Formula; Space group; Theory; Energy of mixing from Cs2MgSi and Cs2MgSn in the Cmcm structure [meV/atom]
Cs4Mg2SnSi; Amm2; vdW-DF; 0.488